WMoReS$_{6}$, atomically thin sheet, uniaxial strain of +2.4% in the sheet plane, transverse to the shortest primitive vector by LDA → work function Φ 4.61 eV
PbGeCTe, atomically thin sheet, in-plane ε$_{xx}$ = ε$_{yy}$ = +1% by rSCAN (remark: doubtful) → work function Φ 3.39 eV
CuO (cupric oxide), atomically thin sheet by LDA → work function Φ 5.70 eV
MoVS4, sheet, +1% uniaxial strain in its plane, at right angles to a shortest lattice vector by vdW-DF → work function Φ 6.13 eV
V$_{2}$S$_{2}$SeTe, atomically thin sheet by LDA (remark: doubtful) → work function Φ 5.14 eV
Pt$_{2}$STe, atomically thin sheet, uniaxially strained by -0.5% along a shortest lattice vector by LDA (remark: doubtful) → work function Φ 4.80 eV
CuC$_{2}$N$_{2}$Te$_{2}$, atomically thin sheet by LDA (remark: doubtful) → work function Φ 4.24 eV
HfTi$_{2}$Se$_{6}$, atomically thin sheet, +2.4% in-plane uniaxial strain perpendicular to the shortest lattice vector, other dimensions fixed by TPSS → work function Φ 5.25 eV